When isolated Au atom on substrate-free single-layer h-BN with a 21.8° misorientation tilt boundary of pentagons and heptagons having homonuclear N-N bonds (adsorption from the upper side, relaxed) is calculated with r²SCAN+rVV10, the Bader charge of Au is -0.12 e, the Hirshfeld moment of Au is 0.80 μB, the net spin moment is 1 μB and the shortest Au-N distance is 2.37 Å. We ran r²SCAN+rVV10 on one Au atom on free-standing monolayer graphene with a single-hexagon pore of six missing atoms (at the site where it adsorbs) and found that its Bader charge of Au is 0.41 e, its Hirshfeld moment of Au is 0.04 μB, its net spin moment is 1 μB and its shortest Au-C distance is 1.96 Å.